First-principles data

(0001) surface of β-Si3N4 with 6.0 OH and 6.0 NH groups per square nanometre, full inhibitor layer of bis(dimethylamino)dimethylsilane (bound by SiMe2(NMe2)2 + H* → SiC4H12N* + C2H7N), 1.50 nm² cell, 2.0 molecules per nm² | HSE06-D3(BJ)//r²SCAN+rVV10 (remark: r2SCAN+rVV10 missed its lab check on layers' densities and losses; the slab has a lower form) | mean ΔEr per molecule: -1.22 eV | re-adsorption reaction energy of the least strongly bound molecule: -1.39 eV
SiH2I2 on O-terminated TiN(111), with a full O layer occupying the next N layer's sites, coverage 1.08 per nm², intact | vdW-DF2 (remark: not checked against measurements; an idealized termination) | ΔE_ads (negative means binding): -0.46 eV
dissociation of CFCl into CCl and F in the gas phase | CCSD(T)//ωB97X-D3(BJ) (remark: not checked against measurements) | bond dissociation energy at 0 K: 4.91 eV
free-standing puckered SnS ML with Sb at one Sn site | r²SCAN+rVV10 (remark: one charge is never the lowest in HSE06 (negative U); such values missed their lab check) | E(+/0) - E_VBM: 1.33 eV | donor ionization energy (+/0): 0.54 eV | vacuum-referenced (+1/0) charge transition level: -3.62 eV | acceptor ionization energy (0/-): 1.20 eV | E_CBM - E(0/-): 0.67 eV | vacuum-referenced (0/-1) charge transition level: -3.75 eV
amorphous SiO2 with 4.1 OH/nm², reaction Ru(tmm)(CO)3 → Ru(tmm)(CO)2* + CO (Ru(tmm)(CO)3 = tricarbonyl(trimethylenemethane)ruthenium) at a full inhibitor layer of (tert-butyl)(dimethylamino)dimethylsilane (bound by SiMe2(tBu)(NMe2) + H* → SiC6H15* + C2H7N; 2.1 per nm²), 1.45 nm² cell | ωB97M-V//r²SCAN+rVV10 (remark: not checked against measurements; from a constrained structure, not a true saddle; one patch of a glass that a learned potential made; the slab has a lower form) | apparent barrier (transition state vs. separated reactants): 1.18 eV | activation barrier relative to the adsorbed state: 1.92 eV | ΔETS, inhibited minus uninhibited surface, each at its best site: 0.35 eV
clean Ru(0001) surface, reaction triazole → C2H2N3* + H* (by N-H scission; triazole = 1,2,4-triazole), 1.01 nm² cell, gas at 10 Pa | transition-state theory on rev-vdW-DF2//r²SCAN+rVV10 (remark: this method missed its lab check on sticking probabilities; with estimated vibrations) | decadic logarithm of the rate coefficient in s⁻¹ for reaction out of the adsorbed state at 250 °C: 10.2
InGaZnO4 with an amorphous structure, Zn atom (bonded to 4 O; 2.77 Å from the defect) at an O vacancy (charge +2; the missing O was bonded to 1 Ga and 2 Zn; nearest metals Zn at 1.9 Å, Ga at 2.1 Å, Zn at 2.6 Å, Zn at 2.8 Å and Zn at 3.3 Å) | r²SCAN (remark: not checked against measurements; a learned potential made the glass; without the cell's charged background, about 0.2 eV higher per unit of positive charge; with the core hole its sign may differ) | Zn 1s binding energy shift in the initial-state approximation, relative to the Zn mean in the pristine film: 0.18 eV | defect-induced initial-state shift in the Zn 1s binding energy of the same atom: 0.25 eV
gaseous Ni(CO)2(OH2), name: aquadicarbonylnickel | B2GP-PLYP-D3(BJ)//ωB97X-D3(BJ) (remark: not checked against measurements; the double hybrid and the other functionals disagree) | first vertical ionization energy: 8.98 eV | adiabatic IP: 8.41 eV
hydrogen interstitial (H_i) in a-In-Ga-Zn-O with In:Ga:Zn = 5:1:3 | HISS (remark: a learned potential made the glass; the activation energy is too high, to judge by measurements) | SD across samples of the long-range migration barrier (from the deepest site), charge +1: 0.09 eV
La_Hf substitution in the Ti3AlC(001)/amorphous HfO2/Ti3AlC(001) sandwich, 2.7 Å from the electrode's outer plane at interface 1, at a site bonded to 1 Al + 5 O, 7.2×10¹³ per cm² | HSE (remark: one site in one model; run without spin; only its sign was checked against measurements) | change in electron barrier height, ΔΦB,n (positive = higher EWF): 0.13 eV
the reaction AlH2(iPr-amd)* → AlH(iPr-amd)* + H* on Cu(111), iPr-amd: N,N'-diisopropylacetamidinate | RPBE//rev-vdW-DF2 | barrier height from the adsorbed reactant to the transition state: 0.07 eV | transition-state energy referenced to the vapour-phase reactant: -0.42 eV
all-amorphous HfO2-on-InGaZnO4 stack, O atom (bonded to 3 Hf at 2.09 to 2.22 Å and 1 Zn at 2.17 Å; 1.5 Å into the amorphous HfO2 from the interface) in a stack | HSE (remark: one small model of the interface) | ground-state O partial charge from intrinsic atomic orbitals: -0.89 e
charge-compensated Mg-doped tetragonal HfO2 (P42/nmc) with Mg on 6.25% of cation sites and vacancies on 3.12% of O sites, stress-free, one quasi-random Hf30Mg2O62 cell | r²SCAN+rVV10 (remark: the tetragonal cell is distorted, and is tetragonal only on average) | density: 10.101 g/cm^3 | effective polar phonon wavenumber: 227 cm^-1
isolated Al adatom on H-terminated Si(100)-(2×1) (one H per dimer atom) | r²SCAN+rVV10 | shortest distance to an Si atom at the most stable adsorption site: 2.69 Å | had at the global-minimum site (zero at the clean surface's outermost atom): -1.17 Å | Bader charge at the preferred adsorption site: 0.59 e | unsigned Hirshfeld spin moment of the adatom in its ground-state adsorption site: 0.28 Bohr magnetons
two-atom system of uncharged F and V in free space, lowest electronic state found | scalar-relativistic r²SCAN | energy difference ΔE between the second-lowest and lowest electronic configurations found at a separation of 0.125 Å: 0.27 eV | energy difference ΔE between the second-lowest and lowest electronic configurations found at a separation of 0.15 Å: 0.28 eV | energy difference ΔE between the second-lowest and lowest electronic configurations found at a separation of 0.2 Å: 0.38 eV | energy difference ΔE between the second-lowest and lowest electronic configurations found at a separation of 0.45 Å: 0.81 eV | energy difference ΔE between the second-lowest and lowest electronic configurations found at a separation of 0.5 Å: 0.49 eV | energy difference ΔE between the second-lowest and lowest electronic configurations found at a separation of 0.6 Å: 0.76 eV
polar orthorhombic Pca2₁ ZrO2 with Y on an Zr site paired with a vacant O site at the 180° domain wall on (010), with the tetragonal pattern reversed and the polar layers in register, which is locally Pbca, charge +1, defect at (0, 0, 0) and (0.25, -0.25, -0.25) of the non-polar parent's cell, 3-fold O site, one defect per 54 Å² of wall | r²SCAN+rVV10 (remark: the defect changes its form as the wall passes) | shortest Y bond length at the most stable site at the domain wall: 2.24 Å | Y Bader charge at the energetically favoured wall site: 2.27 e | minimum Y bond length in the lower-energy domain: 2.24 Å | net atomic charge of Y from Bader analysis, preferred domain: 2.27 e
the gas-phase reaction SnMe3F → SnMe2F + Me | PBE0-D3(BJ) | interatomic distance from tin to the carbon atom of the leaving ligand in the reactant: 2.133 Å | Wiberg-Mayer bond order to the leaving group (total): 0.87 | inverse compliance constant of the breaking bond: 220 N/m | atoms-in-molecules (AIM) charge on the leaving ligand in the reactant: -0.36 e | electronic dissociation energy to frozen fragments: 331 kJ/mol
RhCl(PF3) + CH4 → RhH(CH3)Cl(PF3) (gas phase, oxidative addition) | r²SCAN-D4//ωB97X-D3(BJ) (remark: the same calculation in ωB97M-V missed its lab check on activation energies) | ΔH‡ (298 K, triplet path, vs. separated reactants): 60.4 kJ/mol
otherwise clean Si(001)-2×1, reaction H* + H* → H2(g) (recombinative desorption) at the two atoms of one dimer (Ge-H and Ge-H), 2.36 nm² cell | transition-state theory on rev-vdW-DF2//r²SCAN+rVV10 (remark: r2SCAN+rVV10 missed its lab check on barriers; a higher saddle may lie on the way; other bonds change too; the surface rearranged as it relaxed) | log10 of the rate constant in s⁻¹ at 400 °C: 0.8 | log10 of the rate constant in s⁻¹ at 600 °C: 3.8 | log10 of the rate constant in s⁻¹ at 800 °C: 5.6 | log10 of the rate constant in s⁻¹ at 1000 °C: 6.9
monoclinic HfO2 (space group P21/c), La on Hf's site next to interstitial H, charge +1, spin 1/2, about C1 symmetry, nucleus: O with 1 O at 2.09 Å and 4 Hf at 2.20 to 2.47 Å, 2.09 Å from the atom with the most spin | r²SCAN on HSE06 geometries (remark: in a test radical the isotropic part was over 25% off the all-electron value) | a_iso(¹⁷O): -93.6 MHz | uniaxial hyperfine constant b of the oxygen-17 nucleus (A∥ = a + 2b): -69.6 MHz
cubic intermetallic CoAl (space group Pm-3m), freestanding 1.06-nm-diameter nanowire oriented along the [111] direction, 38 atoms per repeat, as Al19Co19 | GGA-PBEsol | g(EF), electronic density of states per atom at the Fermi level: 0.564 states/(eV atom)
reaction Cu(acac)2* → Cu(CH3C(O)CHC(CH2)O)(acac)* + H* on Al-terminated θ-CuAl2(001), acac: acetylacetonate | optB88-vdW//rev-vdW-DF2 (remark: this method puts whole depositions too far uphill; a bond is so stretched that an adsorbate may be little more than its pieces; the surface itself rearranges) | reaction energy for separately adsorbed reactants and products: -0.89 eV
Rh(111) with adsorbed H2O | detailed balance with unit sticking on r²SCAN+rVV10//rev-vdW-DF2 (remark: the same calculation in rev-vdW-DF2 missed its lab check on binding energies; the slab's lower magnetic state isn't used) | log10 of the desorption rate constant in s⁻¹ at 200 °C: 8.6 | log10 of the desorption rate constant in s⁻¹ at 300 °C: 9.6 | log10 of the desorption rate constant in s⁻¹ at 400 °C: 10.3
clean W(110) surface, NH3 adsorbed on a full inhibitor layer of acetic acid (bound by AcOH → C2H3O2* + ½ H2; 7.4 per nm²), 1.48 nm² cell | rev-vdW-DF2//r²SCAN+rVV10 (remark: r2SCAN+rVV10 missed its lab check on layers' densities and losses) | energy of molecular adsorption, with negative values meaning bound: -0.16 eV